DFT results

RuIr3O8 (No. 148) / MACE-MPA-0 (machine-learned potential) / shear modulus (VRH average): 118.5 GPa / E_VRH: 309.3 GPa / elastic stiffness coefficient c11: 424.0 GPa / elastic stiffness coefficient c12: 184.2 GPa / elastic stiffness coefficient c13: 184.9 GPa / elastic stiffness coefficient c33: 424.2 GPa
niobium phosphide (No. 109), -1% (001) biaxial strain / DFT (PBEsol) / ε_zz (z normal to the (001) plane): 1.038 %